Formula, Case, Method, Remark, Zr 3d binding energy shift with respect to the pristine bulk [eV]
baddeleyite (zirconium oxide), "(C_O–C_O) defect complex, charge -2, on the O site with 4 Zr at 2.15 to 2.27 Å and the O site with 3 Zr at 2.05 to 2.16 Å, atom: Zr with 5 O at 2.04 to 2.51 Å and 2 C at 2.13 to 2.19 Å, 2.1 Å from the defect", PBEsol ΔSCF on r²SCAN geometries, "such values missed their lab check, which had only other elements; less sure, as charge may have moved towards the hole", -2.00